Computed values

Mg2Cr8Ir4Pd9Ag (P4/mmm), (0 0 1) slab by r2SCAN (remark: on the MgAg side of (001), C next to Ag, O to Ag and Mg) → activation barrier E_a for dissociative adsorption of CO2(g) calculated with the r2SCAN functional 0.67 eV, final-state energy for CO2 dissociation onto adjacent sites (r2SCAN) 0.48 eV, r2SCAN transition-state energy for CO2 dissociation 0.67 eV
MgCr4Pd5Pt2 (P4/mmm), (001) surface by r2SCAN (remark: on the MgPd side of (001), C next to Pd, O to Mg and Pd) → activation barrier E_a for dissociative adsorption of CO2(g) calculated with the r2SCAN functional 0.13 eV, r2SCAN CO2* dissociation barrier 0.95 eV, r2SCAN transition-state energy for CO2 dissociation 0.13 eV, final-state energy for CO2 dissociation onto adjacent sites (r2SCAN) -0.50 eV
CaHg2In (Fm-3m), (1 1 0) slab by r2SCAN (remark: on (110), next to Ca) → activation barrier E_a for dissociative adsorption of CO2(g) calculated with the r2SCAN functional 0.64 eV, r2SCAN CO2* dissociation barrier 1.38 eV, r2SCAN transition-state energy for CO2 dissociation 0.64 eV, final-state energy for CO2 dissociation onto adjacent sites (r2SCAN) 0.50 eV
MgCr2Pt9 (P4/mmm), (1 1 3) slab by r2SCAN (remark: on (113), C next to Pt, O to Cr) → activation barrier E_a for dissociative adsorption of CO2(g) calculated with the r2SCAN functional 0.42 eV, r2SCAN CO2* dissociation barrier 1.19 eV, r2SCAN transition-state energy for CO2 dissociation 0.42 eV, final-state energy for CO2 dissociation onto adjacent sites (r2SCAN) -0.41 eV
YBi12Cu6O14Se6 (P4mm), (0 0 1) slab by r2SCAN (remark: on the Cu side of (001), next to Cu) → activation barrier E_a for dissociative adsorption of CO2(g) calculated with the r2SCAN functional 0.72 eV, r2SCAN CO2* dissociation barrier 0.84 eV, r2SCAN transition-state energy for CO2 dissociation 0.72 eV, final-state energy for CO2 dissociation onto adjacent sites (r2SCAN) 0.32 eV
Ni3SnBi (Pnma), (001) surface by r2SCAN (remark: on (001), next to Ni) → activation barrier E_a for dissociative adsorption of CO2(g) calculated with the r2SCAN functional 0.90 eV, r2SCAN CO2* dissociation barrier 1.02 eV, r2SCAN transition-state energy for CO2 dissociation 0.90 eV
Ni3PtN (Pm-3m), (1 0 0) slab by r2SCAN (remark: on the NiPt side of (100), next to Ni and Pt) → activation barrier E_a for dissociative adsorption of CO2(g) calculated with the r2SCAN functional 0.19 eV, r2SCAN CO2* dissociation barrier 1.16 eV, r2SCAN transition-state energy for CO2 dissociation 0.19 eV, final-state energy for CO2 dissociation onto adjacent sites (r2SCAN) -0.15 eV
NaNi6In13 (I-4m2), (1 1 2) slab by r2SCAN (remark: on the NaIn3 side of (112), C next to Ni, O to In and Na) → activation barrier E_a for dissociative adsorption of CO2(g) calculated with the r2SCAN functional 0.04 eV, r2SCAN CO2* dissociation barrier 0.51 eV, r2SCAN transition-state energy for CO2 dissociation 0.04 eV, final-state energy for CO2 dissociation onto adjacent sites (r2SCAN) -0.74 eV
SrHg2In (Cmcm), (0 1 0) slab by r2SCAN (remark: on (010), C next to Sr, O to Hg and Sr) → activation barrier E_a for dissociative adsorption of CO2(g) calculated with the r2SCAN functional 0.56 eV, r2SCAN CO2* dissociation barrier 1.11 eV, r2SCAN transition-state energy for CO2 dissociation 0.56 eV, final-state energy for CO2 dissociation onto adjacent sites (r2SCAN) 0.53 eV
Mg2Cr8Pd9Pt4Ag (P4/mmm), (0 0 1) slab by r2SCAN (remark: on the Mg2PdAg side of (001), C next to Pd, O to Ag and Mg) → activation barrier E_a for dissociative adsorption of CO2(g) calculated with the r2SCAN functional 0.05 eV, r2SCAN CO2* dissociation barrier 0.95 eV, r2SCAN transition-state energy for CO2 dissociation 0.05 eV, final-state energy for CO2 dissociation onto adjacent sites (r2SCAN) -0.51 eV